Simulation summary

| formula | space group | system | theory | result |
|---|---|---|---|---|
| Ge9Si | R3m | +2% uniaxial strain along [11-20], other dimensions held | GFN1-xTB (tight binding) | elastic strain energy 3.438 meV per atom; σ_uniaxial (tensile > 0) 2.215 GPa |
| CdB2I8 | P-3m1 | - | HSE06@PBE | calculated min. direct gap 1.321 eV |